Formula	Symmetry	Case	Theory	Result
NbW6	No. 69	-2% [100] uniaxial strain	GFN1-xTB (tight binding)	strain energy per atom 5.146 meV per atom; uniaxial stress (tension positive) -5.163 GPa
purple plague	No. 225	using the AuIn2 cell parameters	DFT-r2SCAN	calculated VBM–CBM gap 0.00 eV